gas-phase protolysis Co(EtCp)2 + HCOOH → Co(EtCp)(HCOO) + EtCpH, EtCpH: 1-ethylcyclopentadiene
functional: transition-state theory with Eckart tunneling on ωB97M-V//ωB97X-D3(BJ)
remark: this method missed its lab check on rates; needs a change of spin, so may be far slower; another path, which needs no crossing of spins, may set the rate
log10 of the rate constant in cm³ molecule⁻¹ s⁻¹ (100 °C, quartet path, high-pressure limit): -20.4
log10 of the rate constant in cm³ molecule⁻¹ s⁻¹ (200 °C, quartet path, high-pressure limit): -19.1
log10 of the rate constant in cm³ molecule⁻¹ s⁻¹ (300 °C, quartet path, high-pressure limit): -18.3
log10 of the rate constant in cm³ molecule⁻¹ s⁻¹ (400 °C, quartet path, high-pressure limit): -17.6

trigonal V2N (P-31m, trigonal), Pt replacing N (Pt_{N}), lowest-energy inequivalent site
functional: DFT-r2SCAN
remark: not checked against measurements
solution energy (against bulk Pt and N2): 6.42 eV

amorphous-phase Hf2Si2O5N2, one He atom
functional: r2SCAN+rVV10
remark: not checked against measurements; a learned potential made the glass; in some cells a structure isn't fully relaxed
barrier to diffusion (highest point of the easiest path through the glass, relative to the lowest site, median over 5 cells): 0.86 eV
barrier to diffusion with zero-point energy (highest point of the easiest path through the glass, relative to the lowest site, median over 5 cells): 0.90 eV

the aqueous equilibrium [Ca(H2O)9]²⁺ + SO4²⁻ ⇌ [Ca(SO4)(H2O)7] + 2 H2O, ligand, in any protonation state: sulfate
functional: ωB97M-V/SMD//B3LYP-D4 with no outer waters
remark: this method missed its lab check; the method's mean absolute error on like measurements is 9.3 log units
log10 of the binding constant at 25 °C: 9.7
standard Gibbs energy of reaction at 25 °C: -55.2 kJ/mol

an extra H atom in amorphous Ru37Ta37N26, in one cell, at the most stable site, with nearby atoms Ta 1.88, Ta 2.00, N 2.40 Å away
functional: DFT-r2SCAN
remark: a learned potential made the glass
Bader charge of H: -0.51 e
rough partial volume of H: 0.2 Å³
largest displacement of a host atom (one of Ta): 0.37 Å

protonolysis reaction RuH(O)F3(g) + H2(g) → RuH2(O)F2(g) + HF(g)
functional: ωB97X-D3(BJ)
remark: a species has a lower, rearranged form
activation entropy at 298 K and 1 bar (from separated reactants, singlet path): -117.9 J/(mol K)
zero-point contribution to the activation enthalpy (from separated reactants, singlet path): 12.1 kJ/mol

GaAl7N8 (Cm), interstitial Li, an ordered alloy
functional: DFT-HSE06
distance from the Li atom to its nearest neighbour, N (charge +1): 1.93 Å

(101)-oriented alpha-cristobalite SiO2 with 4.9 Q3 Si-OH surface sites per nm², band of the Si-O stretch of OH bonded to Si (the higher in wavenumber of 2 such; one mode per cell) at the reacting site before the step O-Hf(C5H5)(NMe2)2* → O-HfH(C5H5)(NMe2)* + MeN=CH2 (earlier: HfCp(NMe2)3 binds at O-H and loses NMe2 as HNMe2), A_cell = 1.6 nm²
functional: r2SCAN+rVV10
remark: such values missed their lab check in r2SCAN+rVV10
harmonic wavenumber: 976 cm-1
harmonic wavenumber with D in place of H: 966 cm-1

cubic BeSe (F-43m, cubic), under [100] uniaxial tensile stress
functional: DFT-r2SCAN
remark: past the first instability in r2SCAN
distance between the Be-Se neighbours that the load stretches most (at 45% tensile strain): 2.575 Å
distance between the Be-Se neighbours that the load stretches most (at 47.5% tensile strain): 2.600 Å
distance between the Be-Se neighbours that the load stretches most (at 50% tensile strain): 2.625 Å
distance between the Be-Se neighbours that the load stretches most (at 52.5% tensile strain): 2.651 Å
distance between the Be-Se neighbours that the load stretches most (at 55% tensile strain): 2.675 Å
distance between the Be-Se neighbours that the load stretches most (at 57.5% tensile strain): 2.700 Å

adsorbate-free Ta(110), Cl atom (bonded to 3 Ta of the surface) of reacted TaCl5 (split into Cl3Ta (on Ta) and 2 × Cl (on Ta)), adsorption density 0.81 nm⁻²
functional: PBEsol ΔSCF on r2SCAN+rVV10 geometries
remark: not checked against measurements; other products may be lower
core-level Cl 2p3/2 binding-energy shift (relative to Cl bonded to Ta in gaseous TaCl5, a mean over 5 such atoms, after adding the adsorbate-free surface's work function): -1.35 eV

Nb adatom on Ag(100)
functional: transition-state theory on r2SCAN+rVV10
remark: this method missed its lab check on barriers
rate per path of hopping in the easiest direction (25 °C): 410 s⁻¹
rate per path of hopping in the easiest direction (100 °C): 38000 s⁻¹
rate per path of hopping in the easiest direction (250 °C): 6.9e+06 s⁻¹
rate per path of hopping in the easiest direction (400 °C): 1.2e+08 s⁻¹

Ti2AlC (P63/mmc), P trapped at a vacancy of Ti, P next to 5 Ti and 7 Al, one Al atom moved from its own site to a site of Ti, including the vacancy's formation, P taken from P2 gas, removed Ti referred to the pure element
functional: PBEsol on rescaled r2SCAN geometries
remark: not checked against measurements
solution energy (without zero-point energy): -0.06 eV
solution energy (with zero-point energy from r2SCAN): -0.05 eV